[r2SCAN meta-GGA] SrSc34O6N29 (I4/m, No. 87): surface energy of the lowest termination of the easiest face = 1.11 J/m²